First-principles data

compound	symmetry	system	theory	remark	ΔH_f (E_F = E_VBM + E_g/2) [eV]
La5O2NS4	C2/m	O vacancy, site 4i at 0.5 0 0.09, in the growth that favours it most	r2SCAN with HSE06 band edges	further charges may be stable	-0.04
PdGeS3	C2/m	substitutional N impurity at the S site (N_S), 4i site at (0.13, 0, 0.97), under the growth conditions most favorable for the defect	r2SCAN+rVV10 with HSE06 band edges	-	3.05